| Compound | Space group | Case | Theory | Remark | Result |
|---|---|---|---|---|---|
| ordered InBr<sub>0.5</sub>I<sub>0.5</sub>(110) | Amm2 | 9.8 Å thick film | DFT (PBE) | - | valence band maximum below the vacuum level 4.78 eV |
| ordered InAs<sub>0.5</sub>Sb<sub>0.5</sub>(11-20) | P3m1 | 4.5 Å thick film | DFT (PBE) | - | EA 3.55 eV |
| Mo<sub>4</sub>SeS<sub>3</sub>Te<sub>4</sub> | - | two-dimensional crystal | rSCAN | doubtful | valence band maximum below the vacuum level 6.06 eV |
| Ag4BrI3 | P3m1 | S substituting for I (site 1 of 3), 1 in 12 | WC | - | calculated widest gap in the density of states around E<sub>F</sub> 1.212 eV; calculated highest occupied to lowest unoccupied eigenvalue gap 0.000 eV |